compound  system  method  E(ε) − E(0) [meV atom⁻¹]  mean in-plane normal stress in the tension-positive convention [GPa]
sinoite (disilicon dinitride oxide)  +3.6% (010) biaxial strain  PBEsol  32.44  12.17